{"formula": "gaseous Bi(OH)", "case": "name: hydroxobismuth", "xc": "r²SCAN-D4//ωB97X-D3(BJ)", "remark": "the singlet is spin-contaminated, so the true gap is probably about twice this", "E_el(S = 0) − E_el(S = 1) [eV]": 0.28}
{"formula": "gaseous Al(NH3)⁻", "case": "triplet, in loosely held pieces, anion of: amminealuminium", "xc": "r²SCAN-D4//ωB97X-D3(BJ)", "remark": "the singlet is spin-contaminated, so the true gap is probably about twice this", "E_el(S = 0) − E_el(S = 1) [eV]": 0.12}
{"formula": "gaseous Te(SH)⁺", "case": "triplet, cation of: (sulfanyl)tellurium", "xc": "r²SCAN-D4//ωB97X-D3(BJ)", "remark": "the singlet is spin-contaminated, so the true gap may differ much; a ground state's spin is unsure", "E_el(S = 0) − E_el(S = 1) [eV]": 0.14}
{"formula": "gaseous MoCl2I⁺", "case": "triplet, cation of: dichloroiodomolybdenum", "xc": "PBE0-D3(BJ)//ωB97X-D3(BJ)", "remark": "the singlet is spin-contaminated, so the true gap is probably about twice this", "E_el(S = 0) − E_el(S = 1) [eV]": 0.29}
{"formula": "gaseous IrOF2⁻", "case": "triplet, anion of: difluorooxoiridium", "xc": "ωB97M-V//ωB97X-D3(BJ)", "remark": "the singlet is spin-contaminated, so the true gap may differ much", "E_el(S = 0) − E_el(S = 1) [eV]": 0.15}
{"formula": "gaseous MoCl4(OH)⁻", "case": "triplet, anion of: tetrachloro(hydroxo)molybdenum", "xc": "PBE0-D3(BJ)//ωB97X-D3(BJ)", "remark": "the singlet is spin-contaminated, so the true gap is probably about twice this", "E_el(S = 0) − E_el(S = 1) [eV]": 0.37}
{"formula": "gaseous IrI(CO)", "case": "name: carbonyliodoiridium", "xc": "B2GP-PLYP-D3(BJ)//ωB97X-D3(BJ)", "remark": "a ground state's spin is unsure", "E_el(S = 0) − E_el(S = 1) [eV]": -0.19}
{"formula": "gaseous TiH2Cl⁺", "case": "triplet, rearranged, cation of: chlorodihydridotitanium", "xc": "B2GP-PLYP-D3(BJ)//ωB97X-D3(BJ)", "remark": "the singlet is spin-contaminated, so the true gap is probably about twice this", "E_el(S = 0) − E_el(S = 1) [eV]": 0.44}